According to HSE, Os on Al's site in wurtzite AlN in P63mc (charge +2, spin 1/2, about Cs symmetry, nucleus: N with 3 Al at 1.95 to 1.96 Å and 1 Os at 2.01 Å, 2.01 Å from the atom with the most spin) has a smallest-magnitude principal value of the ¹⁴N hyperfine tensor of -3.31 MHz, a ¹⁴N HFC principal value Aii (second largest in magnitude) of -4.55 MHz, a largest-magnitude principal value of the ¹⁴N hyperfine tensor of 7.02 MHz and a core-polarization contribution to the ¹⁴N isotropic hyperfine coupling constant of -2.48 MHz.